Calculated properties

At the PBE0 level, Zn2HfGeO6 in R3, rhombohedral (remark: doubtful: it includes the strain energy of another functional's geometry) shows a ΔE_mix vs. R3c ZnHfO3 and R3c ZnGeO3 of -5.953 meV/atom.